Calculated properties

Formula	Case	Method	Remark	Isotropic ⁹¹Zr hyperfine coupling a [MHz]
monoclinic zirconia	Ge at the Zr position adjacent to Mg at the Zr position, charge -1, spin 1/2, about C1 symmetry, nucleus: Zr with 7 O at 2.01 to 2.33 Å, 2.16 Å from the atom with the most spin	PBEsol on HSE06 geometries	this charge is never the stable one; the isotropic part is numerically unsure by about 3 MHz; the isotropic part lacks core polarization	9.65